DFT results

Calculations on ordered Si₀.₅Sn₀.₅ (space group I4̄) ((001) biaxial strain, ε = +0.8%) with GFN1-xTB (tight binding) yield a total energy per atom referenced to zero strain of 0.703 meV per atom and a ⟨σ∥⟩ (tension positive) of 0.530 GPa.
With MACE-MPA-0 (machine-learned potential), we obtain for Ga₅N₂P₂As (space group Imm2) (-1% [010] uniaxial strain) a total energy per atom referenced to zero strain of 0.578 meV per atom and a stress along the uniaxial loading direction (positive for tension) of -1.058 GPa.
With PET-MAD-S 1.6 (machine-learned potential), we obtain for T′-La₂CuO₄ (sheared by +2.4% between the [100] and [001] axes) a total energy per atom referenced to zero strain of 1.202 meV per atom and a shear stress of 1.097 GPa.
With PBEsol, we obtain for WAlO₄ (space group C2/m) ((001) biaxial strain, ε = +2.4%) a total energy per atom referenced to zero strain of 13.81 meV per atom and a ⟨σ∥⟩ (tension positive) of 9.424 GPa.